Simulation summary

ωB97M-V/SMD//B3LYP-D4 predicts that the aqueous cleavage of the Si-N bond of Si(OSiH3)(NH2)2-NHSiH3 (a cluster model of silicon oxynitride) by OH⁻ with N(CH3)4⁺ (3 further explicit waters, etchant at 1 mol/L, its parts already together, associative path) (remark: this method missed its lab check; probably overstates the barrier, as another protonated group would leave first; ωB97M-V's Si-N barriers are far below those from measured etch rates) has a Gibbs free energy of activation ΔG‡ at 25 °C for the greatest climb from the reactants or any previously reached minimum (whether or not on the path) of 56.9 kJ mol⁻¹ and a log10(k_Eyring/s⁻¹) per bond at 25 °C with 1 mol/L pre-associated etchant of 2.8.

LDA on r2SCAN+rVV10 geometries predicts that the 180° DW on (010) in o-Hf0.5Zr0.5O2 (Pca21) (with the tetragonal pattern reversed and the polar layers in register, which is locally Pbca, cations ordered in planes that alternate along c, at +2% biaxial strain across the polar axis) (remark: not checked against measurements) has a domain wall energy of 0.1 mJ/m².

RPBE on r2SCAN+rVV10 geometries gives a shorted capacitor of polar (Pca21) Hf0.5Zr0.5O2 (001) between CoAl(110) electrodes (8 cation planes thick, ordered alloy, CsCl-type CoAl strained to fit the film, abrupt single-domain model, polarization counted from cubic fluorite) (remark: not checked against measurements; the electrode is strained by up to 6.9%; sensitive to spin) an internal electric field along the film normal (positive along the polarization) of 6.4 MV/cm.

LC-ωPBE-D3(BJ)/SMD//B3LYP-D4 gives the breaking of the Mo-O bond in a cluster model of MoO3, MoO2(OH)-OMoO2OH, on reaction with F⁻ in the aqueous phase (6 additional explicit H₂O, etchant at 1 mol L⁻¹, path starting with binding of the new group at the metal center) (remark: this method missed its lab check; the change with temperature is unreliable; rough, as its top isn't a saddle; the metal has fewer neighbors than in many solids, so may react far more easily than its film; the metal may hold too few waters; ωB97M-V's barriers on metals are below measured ones; forms with a further bridge, which can be much lower, were left out) a base-10 logarithm of the per-bond Eyring rate in s⁻¹ at 80 °C and an etchant concentration of 1 mol L⁻¹ of 7.2.

r2SCAN meta-GGA gives a V_O-La_Zr pair in ZrSiO4 (I41/amd) (lowest formation energy configuration for each q) (remark: the supercell may bias an open shell's anisotropy; not checked against measurements) a lowest principal value of the defect elastic dipole, q = -2, Fermi energy at the valence-band maximum (expansion positive) of 14.6 eV, a P2 (principal elastic dipole components ordered P1 ≤ P2 ≤ P3, positive = expansive), q = -2, EF = E_VBM of 22.3 eV and a highest principal component of the elastic dipole tensor, P_max (charge state -2, Fermi level at the valence band maximum, positive for expansion of the host) of 28.6 eV.

rev-vdW-DF2 gives Ta(CH3)(NH3)Cl2* → Ta(CH3)Cl2* + NH3* on the N-terminated ε-TaN(10-11) surface (remark: this method missed its lab check; no saddle was found on the path) a barrier along the proposed path, relative to the adsorbed reactant of 0.52 eV.

HSE06 hybrid DFT gives a Hf_Si-Ge_Si pair in β-Si3N4 (charge -1, spin 1/2, about C1 symmetry, nucleus: Hf with 5 N at 2.00 to 2.66 Å, part of the defect and with the most spin) (remark: this charge is never the stable one) an atomic spin population (Voronoi partitioning) of 0.377 electrons, an atomic s spin population ρs (PAW sphere) of 0.003 electrons, a Np↑ − Np↓ in the atom's PAW sphere of 0.008 electrons and a d-orbital spin population in the atom's PAW sphere of 0.291 electrons.

PW6B95-D3(BJ)//ωB97X-D3(BJ) gives the reaction of RhF6 with H2O2 to form Rh(OOH)F5 and HF in the gas phase (remark: the same calculation in ωB97M-V missed its lab check on activation energies; part of the path wasn't followed, so the barrier may be higher) an activation enthalpy ΔH‡ at 298 K for the doublet pathway from isolated reactants of -6.8 kJ mol⁻¹.

HSE06 hybrid DFT predicts that a B_Ga-As_Ga pair in zinc-blende GaAs (F-43m) (lowest formation energy configuration for each q) has a defect relaxation volume for q = 0 of -13.6 Å³, a lowest (most negative or least positive) strain derivative of the formation energy among defect orientations, (001) biaxial tension, q = 0 of 17 meV/%, an upper bound over defect orientations of the formation energy change per unit tensile biaxial strain in the (001) plane, defect charge 0 of 97 meV/%, a strain derivative of the defect formation energy for uniaxial stress along [110] (tensile strain positive), charge state 0, minimum over defect orientations of -59 meV/% and a strain sensitivity of the defect formation energy under [110] uniaxial tensile stress, signed maximum over orientations (q = 0) of 75 meV/%.

r2SCAN ΔSCF on r2SCAN+rVV10 geometries gives an O atom (bonded to C) of intact adsorbed CO on hydroxylated m-HfO2(001) at a bridging OH coverage of 7.6 nm⁻² (adsorbate coverage of 0.95 per nm²) (remark: not checked against measurements) an initial-state contribution to the O 1s core-level shift relative to O bonded to C in gas-phase CO of 0.63 eV.

HSE06 hybrid DFT gives interstitial O near the interface of amorphous Al2O3 on amorphous In3GaZn2O8 (2.5 Å into the amorphous In3GaZn2O8 from interface 2, bonded to 1 Ga + 2 In + 1 Zn at charge +1, bonded to 3 In + 1 Zn at charge -2) (remark: one site in one model; the defect moves or rebonds away from this site) a net spin moment, q = +1 of 1 μB, a shortest bond length of the O atom, to Zn, charge state +1 of 1.960 Å, an intrinsic atomic orbital charge, O atom, q = +1 of -0.94 e and a peak single-atom spin from Hirshfeld population analysis, on O, in the +1 charge state of 0.49 μB.

r2SCAN meta-GGA gives the (100) face of PtSi (Pnma) (MnP prototype, axis order b < a < c, 16.8-Å slab, 1×1 relaxation cell, cleavage between planes spaced 0.81 Å, Si termination on both surfaces, Pt at a depth of 0.82 Å below the outermost atom) (remark: in r2SCAN the structure is unstable, or nearly so, even before it's strained) an outward displacement from the ideal bulk position of 0.08 Å, an in-plane displacement from the bulk position of 0.00 Å, a QTAIM atomic charge of -1.30 e and a shortest Pt-Si interatomic distance of 2.38 Å.

GGA-PBEsol gives (Be_Mg)_8 in wurtzite MgO, 16-f.u. cell (most stable arrangement identified, cell fully relaxed at 0 GPa) (remark: not checked against measurements; the rock-salt cell is probably only metastable; the rock-salt cell is far from its ideal form; the wurtzite cell's phonons weren't tested) an energy relative to rock salt of -132.2 meV per formula unit.

r2SCAN+rVV10 gives anatase TiO2 co-doped with 1 B and 1 Ta on Ti sites per 16 formula units (most favorable arrangement found, P1 symmetry, no external stress) (remark: not checked against measurements) a fraction of O character at the top of the valence band of 0.97 and a normalized projection of the CBM onto Ti atoms of 0.95.

r2SCAN meta-GGA predicts that an In atom (bonded to 5 O at 2.05 to 2.32 Å) in amorphous In-Ga oxide (In:Ga = 1:2) (defect-free, quenched sample 5) (remark: such values missed their lab check, which had only other elements; a learned potential made the glass) has a ¹¹⁵In C_Q of -287 MHz and an electric-field-gradient (EFG) asymmetry η of 0.76.

GGA-PBEsol gives the band of the antisymmetric deformation of CH3 bonded to C (6 modes per cell) at the reacting site before the step O-H* + O-SiH2(NHtBu)* → (O)2SiH2* + tBuNH2 (earlier: SiH2(NHtBu)2 binds at O-H and loses NHtBu as tBuNH2) on amorphous InGaZnO4 with 6.9 OH per nm² (1.2 nm² cell) (remark: not checked against measurements; one small patch, and a learned potential made the glass; rough, from few k-points) an IR intensity per cell summed over both in-plane directions of 14 km/mol.